Calculated properties

r²SCAN+rVV10 run on amorphous SiO2 with 4.1 OH per nm², reaction (O)2SiHCl* + H2O → (O)2SiH(OH)* + HCl (co-reactant's ligand exchange; following O-H* + SiHCl3 → O-SiHCl2* + HCl and then O-H* + O-SiHCl2* → (O)2SiHCl* + HCl; the grafted Si is bonded to two O of the surface), 1.45 nm² cell (remark: one patch of a glass that a learned potential made; the saddle may be that of another motion) finished: ZPE correction to the activation energy relative to the adsorbed state = 0.04 eV, zero-point vibrational energy (ZPVE) correction to the transition state energy with respect to the isolated reactants = 0.13 eV
DFT (PBEsol) run on hydroxylated monoclinic HfO2(-111) slab carrying 2.3 bridging and 2.3 terminal OH groups per square nanometer, band of the rock of CH3 bonded to Si (the 3rd highest in wavenumber of 3 such; one mode per cell) at the reacting site after the step O-H* + SiMe3Cl → O-SiMe3* + HCl, A_cell = 1.3 nm² (remark: not checked against measurements; the product may have lower forms) finished: out-of-plane IR intensity per cell = 0.0 km/mol